Formula & Symmetry & System & Theory & Remark & Result \\
\hline
SiN2 & Pa-3 & Rh substituting for Si, 1 in 16 & HSE06 & - & cell parameter a 4.446 Å; average distance from the impurity site to the 6 nearest atoms 1.982 Å; volume change per atom 1.733 % \\
Cu2ZnGeTe4 & I-4 & substitutional iridium impurity at the copper site (Ir_Cu) (site 2 of 2), 1 in every 8 substituted & r2SCAN & - & cell parameter a 6.038 Å; unit-cell parameter c 12.01 Å; average distance from the impurity site to the 4 nearest atoms 2.537 Å; volume change per atom 0.581 % \\
YCu6Ga6 & C2/m & Si substituting for Ga (site 3 of 3), 1 in 12 & r2SCAN & - & cell parameter a 9.800 Å; lattice parameter b 8.648 Å; unit-cell parameter c 5.112 Å; average distance from the impurity site to the 6 nearest atoms 2.473 Å; volume change per atom -0.469 % \\
1T-palladium ditelluride & - & substitutional cadmium impurity at the palladium site (Cd_Pd), dopant: Cd, 5.56% & r2SCAN & - & cell parameter a 4.088 Å; unit-cell parameter c 5.249 Å; average distance from the impurity site to the 6 nearest atoms 2.914 Å; volume change per atom 0.865 % \\
Nb3Ni & Pm-3n & - & r2SCAN & - & cell parameter a 5.070 Å \\
Bi2S3 & P-1 & - & r2SCAN & - & cell parameter a 4.050 Å; lattice parameter b 8.968 Å; unit-cell parameter c 11.31 Å \\
L12 VPd3 & - & substitutional nickel impurity at the palladium site (Ni_Pd), 1 in every 24 substituted & r2SCAN & doubtful & cell parameter a 3.865 Å; average distance from the impurity site to the 12 nearest atoms 2.693 Å; volume change per atom -0.898 % \\
ordered Cd0.5Hg0.5S & Fdd2 & - & HSE06 & - & cell parameter a 8.352 Å; lattice parameter b 8.354 Å; unit-cell parameter c 11.84 Å; theoretical density 6.065 g/cm3; mean nearest-neighbour (NN) spacing 2.555 Å; S–neighbour distance averaged over the 4 closest atoms 2.560 Å \\